First-principles data

When B11 TiAg (P4/nmm) (-1.6% uniaxial strain along [110]) is calculated with r2SCAN meta-GGA (remark: doubtful), the density of states N(E) averaged over approximately E_F ± 0.2 eV is 0.422 states/eV per atom and the mean Fermi speed is 3.915 10⁵ m/s.

We ran r2SCAN meta-GGA on BiLa3Se2 (P-3m1, #164) (at 0.5 GPa) and found that its density of states N(E) averaged over approximately E_F ± 0.2 eV is 0.477 states/eV per atom.